Simulation summary

| Crystal | Functional | Remark | log10 of the reverse reaction rate per site in s⁻¹ at unit coverages and 300 °C |
|---|---|---|---|
| the reaction WO(OH)* → WO2* + H* on Si-terminated tetragonal WSi2(112) | harmonic transition-state theory on r²SCAN+rVV10//rev-vdW-DF2 | the same calculation in rev-vdW-DF2 missed its lab check on barriers; the surface itself rearranges | -1.6 |